{"compound": "Si-O acid hydrolysis step in PSG wet etching by aqueous H3O⁺ (cluster model SiF3-OPO(OH)2)", "system": "1 M etchant, 3 more waters treated explicitly, associative channel", "method": "PBE0-D3(BJ)/SMD//B3LYP-D4", "remark": "this method missed its lab check; probably too high, as the hydronium must stay beside the bond", "ΔGRC relative to isolated reactants (T = 25 °C) [kJ/mol]": 7.0, "G(TS1) − G(separated reactants) for Si–O formation at 25 °C [kJ/mol]": 25.3, "Gibbs free energy of the first intermediate (adduct) relative to the separated reactants at 25 °C [kJ/mol]": 9.0, "free energy of intermediate 2 (an adduct) with respect to the isolated reactants at 25 °C [kJ/mol]": -5.6, "G(TS3, Si-O breaking + H transfer) − G(separated reactants) at 25 °C [kJ/mol]": 24.3, "Gibbs free energy of the product complex relative to the separated reactants at 25 °C [kJ/mol]": 0.8}
{"compound": "the gas-phase dissociation Al(nBu)Cl2⁻ → AlCl2⁻ + nBu", "method": "ωB97M-V//ωB97X-D3(BJ)", "remark": "not checked against measurements", "dissociation energy (T = 0 K) [eV]": 1.77}